Calculated properties

crystal, symmetry, system, theory, remark, result
adsorbed SiHCl3 on rutile SnO2(110) after fluorination to 4.7 terminal plus 4.7 bridging F per nm², -, "non-dissociative adsorption, θ = 0.78 nm⁻²", RPBE-D3//r2SCAN+rVV10, "not checked against measurements; depends on the slab's thickness; at best metastable, as a reacted form is lower in r2SCAN+rVV10", "electronic adsorption energy ΔE_ads, exothermic negative -0.33 eV"
hexagonal La2O3, P-3m1, "Hf on La's site next to a vacancy of O, charge -3, spin 1, on the O site with 4 La at a mean 2.39 Å, about Cs symmetry, nucleus: La with 7 O at 2.36 to 2.79 Å, 3.69 Å from the atom with the most spin", r2SCAN on HSE06 geometries, "hardly checked against measurements for such a metal; the ground state is unsure; the orbital term is left out, and may be large; the isotropic part lacks core polarization", A_iso(¹³⁹La) 83.0 MHz; ¹³⁹La dipolar hyperfine term A_dip (A∥ = A_iso + 2A_dip) 9.11 MHz